Q: What does DFT-r2SCAN give for MgV2O6 [C2/m] ((001)-plane biaxial strain: +0.8%)?
A: The n_avg (long-wavelength limit, mean over directions) is 1.965.

Task: estimate the DFT-PBEsol result for Al8P7As [R3m].
Answer: n_avg (long-wavelength limit, mean over directions) 2.906 and signed birefringence (n_ε − n_ω) -0.001

Task: estimate the DFT-PBEsol result for KTaN2 [I-42d].
Answer: n_avg (long-wavelength limit, mean over directions) 2.374 and signed birefringence (n_ε − n_ω) 0.071

Task: estimate the DFT-PBEsol result for CsLaSSe [R3m].
Answer: n_avg (long-wavelength limit, mean over directions) 2.288 and signed birefringence (n_ε − n_ω) -0.217

Task: estimate the DFT-PBEsol result for CsLiSe [P4/nmm].
Answer: n_avg (long-wavelength limit, mean over directions) 2.145 and signed birefringence (n_ε − n_ω) -0.076

Q: What does DFT-PBEsol give for CsLaSe2 [R-3m]?
A: The n_avg (long-wavelength limit, mean over directions) is 2.336 and the signed birefringence (n_ε − n_ω) is -0.234.

Task: estimate the DFT-PBEsol result for RbMgP [P4/nmm].
Answer: n_avg (long-wavelength limit, mean over directions) 2.506

Task: estimate the DFT-PBEsol result for LiNa2CuO2 [I4/mmm].
Answer: n_avg (long-wavelength limit, mean over directions) 1.984

Q: What does DFT-PBEsol give for Al3PAs2 [P6_3mc]?
A: The n_avg (long-wavelength limit, mean over directions) is 3.020.

Task: estimate the DFT-r2SCAN result for Ga2O3 [Pnma].
Answer: n_avg (long-wavelength limit, mean over directions) 1.884
Measurements on Ga2O3 (C2/m) find a refractive index of 1.93.

Task: estimate the DFT-PBEsol result for KAlSe2 [I4/mcm].
Answer: n_avg (long-wavelength limit, mean over directions) 2.260 and signed birefringence (n_ε − n_ω) 0.215

Q: What does DFT-PBEsol give for Cs2Li2SeTe [P4mm]?
A: The n_avg (long-wavelength limit, mean over directions) is 2.182 and the signed birefringence (n_ε − n_ω) is -0.092.